Calculated properties

| Compound | System | Method | Remark | Result |
|---|---|---|---|---|
| gaseous V(OMe)4 | name: tetramethoxovanadium | ωB97M-V without VV10//ωB97X-D3(BJ) | - | dipole moment 0.04 D |
| gaseous CoH(NH2)(CO)3 | - | ωB97X-D3(BJ) | a species has a lower, rearranged form | dipole moment 0.76 D |
| neutral H atom interacting with a neutral Sr atom in vacuum | positive sign corresponds to δ+ on Sr, lowest electronic state obtained | scalar-relativistic r2SCAN | - | dipole moment (0.25 Å apart) 0.39 D; dipole moment (0.3 Å apart) 0.48 D; dipole moment (0.35 Å apart) 0.57 D; dipole moment (0.4 Å apart) 0.64 D; dipole moment (0.45 Å apart) 0.69 D; dipole moment (0.5 Å apart) 0.76 D |
| gaseous SeMe(NH2) | - | PBE0-D3(BJ) | - | dipole moment 0.45 D; HOMO energy -6.19 eV; calculated HOMO-LUMO gap 5.75 eV; zero-point energy 167.1 kJ/mol; standard entropy at 298 K 301 J/(mol K); harmonic wavenumber of the strongest infrared band 818 cm-1 |